Calculated properties

In2NAs (P3m1, No. 156), (10-10) biaxial strain, ε = +3% by WC (remark: doubtful) => average electron speed at the Fermi level 3.576 10⁵ m/s
HfTiMoPt (P4mm) by optB88-vdW => average DOS within approximately ±0.2 eV of the Fermi level 0.695 states/eV per atom, average electron speed at the Fermi level 3.507 10⁵ m/s
HgMn2Mg3Te6 (P3m1, No. 156) by MACE-MPA-0 (machine-learned potential) (remark: not the ground state; without LO-TO splitting) => highest optical phonon frequency at Γ 252 cm⁻¹
ordered AlP0.2As0.8 (I-4m2, No. 119) by r2SCAN => wavenumber of the lowest-lying optical phonon at the Brillouin zone centre (negative if imaginary) 78.92 cm⁻¹, κl,avg (300 K) 56.57 W m-1 K-1, in-plane (⊥ c) lattice thermal conductivity at room temperature 65.00 W m-1 K-1, Tr(κL)/3 at room temperature with zero isotopic mass variance 56.57 W m-1 K-1
BAlAs2 (Pmm2), -3% biaxial strain in the (001) plane by HSE06 => lattice parameter a 3.551 Å, cell parameter along the b axis 11.02 Å, c-axis length 5.279 Å, density ρ 4.527 g/cm^3, average nearest-neighbor distance 2.173 Å, shortest As–neighbor distance in the first coordination shell 2.067 Å
ordered Hg0.25Mg0.75Se (Amm2, No. 38) by r2SCAN => total (electronic + ionic) dielectric constant 9
LaHSe2 (P2_1/m, No. 11), in the unit cell of LaHS2 by HSE06 => calculated band gap 2.4 eV
ordered Ta1.75Nb0.25Mo (I4/mmm, No. 139) by PBEsol => longitudinal wave speed cL in a polycrystal 4.721 km/s, S-wave velocity of the polycrystalline material 2.203 km/s, elastic Debye temperature θD 288.5 K
Be2Na2AsP (Imma, No. 74) by r2SCAN => CBM effective mass 0.51 m0
MAX-phase AlHf2C by LDA => average DOS within approximately ±0.2 eV of the Fermi level 0.303 states/eV per atom
W2AlC (P63/mmc), -2.25% biaxial strain in the (10-10) plane by PBEsol => wavenumber of the lowest-lying optical phonon at the Brillouin zone centre (negative if imaginary) 61.08 cm⁻¹
ordered BCl1.5I1.5 (Pm, No. 6), pressurized to 3 GPa by r2SCAN+D3(BJ) (remark: without LO-TO splitting) => highest optical phonon frequency at Γ 916 cm⁻¹
Fr2Tl2I3Br (Pm), +2% uniaxial strain along [001] by LC-ωPBE => calculated min. direct gap 8.444 eV
Ga5In3Se5S3 (P3m1, No. 156) by LAK => calculated min. direct gap 1.617 eV
Sn2GeSiO8 (Cmm2, No. 35) by r2SCAN-L => calculated band gap 1.9 eV
TiWSi3C5 (P3m1, No. 156) by LAK => average DOS within approximately ±0.2 eV of the Fermi level 0.308 states/eV per atom
TiZrSe2Te2 (P3m1, No. 156), uniaxially strained by -0.5% along [11-20] by r2SCAN+D3(BJ) => wavenumber of the lowest-lying optical phonon at the Brillouin zone centre (negative if imaginary) 24.32 cm⁻¹
tetragonal YNbO4 (I41/a), -0.75% uniaxial strain along [001] by PBEsol (remark: without LO-TO splitting) => highest optical phonon frequency at Γ 784 cm⁻¹; vs measured: unstrained YNbO4 (M fergusonite (monoclinic), C2/c): highest zone-centre phonon 815 cm⁻¹ (powder, Raman-active modes only, Raman spectroscopy)
Rh2Re (Immm, No. 71) by HSE06 (remark: without LO-TO splitting) => highest optical phonon frequency at Γ 250 cm⁻¹
WNiF6 (R-3, No. 148) by MACE-MPA-0 (machine-learned potential) (remark: without LO-TO splitting) => highest optical phonon frequency at Γ 592 cm⁻¹
Ga2AlInSe6 (Cm, No. 8) by r2SCAN => ΔHf -0.7 eV per atom
Ga3P2As (I-4m2), -3% biaxial strain in the (001) plane, other dimensions held by DD-r2SCANH => calculated band gap 1.9 eV
K2NaLiTeSe (I212121) by DSH => calculated band gap 4.1 eV
Mn2PtGe (P4/mmm) by HSE12 => average DOS within approximately ±0.2 eV of the Fermi level 0.280 states/eV per atom, spin polarisation in the vicinity of the Fermi level -2.11 %, arithmetic mean of the Voigt and Reuss shear moduli 46.01 GPa, aggregate Young's modulus Y (VRH) 121.3 GPa, elastic modulus C11 142.2 GPa, elastic modulus C12 76.04 GPa
InAg3Sr2 (Cm, No. 8) by PBEsol => average DOS within approximately ±0.2 eV of the Fermi level 0.594 states/eV per atom, arithmetic mean of the Voigt and Reuss shear moduli 16.38 GPa, aggregate Young's modulus Y (VRH) 44.08 GPa, orientationally averaged unscreened plasma frequency 3.496 eV, orientation-averaged ρλ product 19.51 10⁻¹⁶ Ω m², VRH Poisson's ratio 0.345
MoNb2TiN4 (Pmm2, No. 25) by r2SCAN+SOC => atomic volume 10 Å³ per atom
ZrV2S4Se2 (P-3m1) by vdW-DF2 => atomic volume 23 Å³ per atom
Ga2SbS4 (I4/m, No. 87), (001) biaxial strain, ε = +2.4% by HSE06 => wavenumber of the lowest-lying optical phonon at the Brillouin zone centre (negative if imaginary) -56.43 cm⁻¹
ordered Zr0.5Ti0.5S2 (Imma, No. 74) by WC (remark: doubtful: it includes the strain energy of another functional's geometry) => ΔHf -1.6 eV per atom
A15 V3Sn (Pm-3n), +1% biaxial strain in the (001) plane by PBEsol => average DOS within approximately ±0.2 eV of the Fermi level 1.479 states/eV per atom, E(ε) − E(0) 0.595 meV per atom, ⟨σ∥⟩ (tension positive) 1.534 GPa
Cd3CaO4 (Cmmm, No. 65) by HSE06 => density ρ 6.952 g/cm^3, average nearest-neighbor distance 2.355 Å, lattice parameter a 6.657 Å, cell parameter along the b axis 9.433 Å, c-axis length 3.357 Å, average distance from Cd to its 6 nearest neighbors 2.362 Å
LiC2Se2 (C2/m, No. 12) by PBEsol (remark: doubtful: the gap is so narrow that the bands may be crossed or inverted) => calculated band gap 0.1 eV